Computed values

Compound, Case, Functional, Remark, Number of free holes per dopant atom
SiGe (F-43m) with Zn on 3.12% of the Si sites (7.3×10²⁰ cm⁻³), "ordered alloy, periodic array of neutral dopants, at the undoped r2SCAN lattice, no spin-orbit coupling", LAK on r2SCAN geometries, not checked against measurements, 2
GaP (space group F-43m) doped with 7.7×10²⁰ cm⁻³ Cd occupying 3.12% of the Ga sublattice, "neutral dopants in a periodic supercell, undoped r2SCAN lattice parameters, without SOC", TASK on r2SCAN geometries, not checked against measurements, 1
"Mg-doped InAlP2 (P-4m2, 3.12% of In sites substituted, 3.4×10²⁰ cm⁻³)", "non-SOC calculation, ordered alloy host at its undoped r2SCAN lattice constants, periodic neutral impurity array", TASK on r2SCAN geometries, not checked against measurements, 1